Sc2SeTe2, atomically thin sheet, two layers, parallel, Te over Se | PBE+D3(BJ) | lattice parameter along the a axis: 4.005 Å | average nearest-neighbor distance: 2.775 Å | vertical height h between the lowest and highest atoms: 17.05 Å | centre-to-centre interlayer spacing: 10.34 Å
hexagonal LaThAg4 (space group P6/mmm), 1 + 1 superlattice | DFT-PBEsol | volume: 22.6 Å³ per atom
zinc-blende Si0.5Ge0.5 (space group F-43m), 1 + 1 superlattice | DFT (LDA) | calculated band gap: 0.54 eV; vs measured: Si0.5Ge0.5 (alloy, amorphous): optical gap = 1.45 eV (film, hydrogenated a-Si,Ge:H, about 50 at.% Ge, glow discharge, Tauc plot)
monoclinic BaAsBr (space group Cc) | DFT-PBEsol | formation energy from the elements: -1.05 eV atom⁻¹
BaSrTiSnO6 (space group P4/mmm), 2 + 2 superlattice | PBEsol+U | hole conductivity effective mass (directional harmonic mean): 1.473 m₀
CaMg2Bi2 (space group P-3m1) | DFT-r2SCAN | ρ: 5.594 g/cm^3 | average nearest-neighbor distance: 2.996 Å | lattice parameter along the a axis: 4.747 Å | cell length c: 7.706 Å | average distance between Bi and its 7 nearest neighbours: 3.096 Å; vs measured: density = 5.8 g/cm³ (Al2CaSi2 type, direct density measurement), a = 4.73, c = 7.68 Å (Al2CaSi2 type, X-ray diffraction)
NaLiSb2Se4 (space group Pmm2), 1 + 1 superlattice | DFT-r2SCAN (remark: doubtful: the gap is so narrow that the bands may be inverted) | me*: 0.06 m₀
ordered In0.5Ga0.5S, atomically thin sheet, two layers, turned 180°, S over Ga | DFT-HSE06 (remark: doubtful) | IP: 6.27 eV